α-cristobalite SiO2(101) surface with 4.9 single silanol groups/nm², reaction O-Zr(NMe2)(OH)2* + H2O → O-Zr(OH)3* + HNMe2 (co-reactant's ligand exchange; following O-H* + Zr(NMe2)4 → O-Zr(NMe2)3* + HNMe2 and then O-Zr(NMe2)3* + H2O → O-Zr(NMe2)2(OH)* + HNMe2 and then O-Zr(NMe2)2(OH)* + H2O → O-Zr(NMe2)(OH)2* + HNMe2; the grafted Zr is bonded to one O and one OH of the surface), 1.63 nm² surface cell | HSE06-D3(BJ)//r²SCAN+rVV10 (remark: not checked against measurements) | adsorption energy E_ads of the reactant (negative = exothermic) -0.81 eV | E(separated products) − E(separated reactants) -0.49 eV | reaction energy ΔE_r before product desorption, referenced to the separated reactants -1.46 eV | ΔE_des (gaseous product) 0.97 eV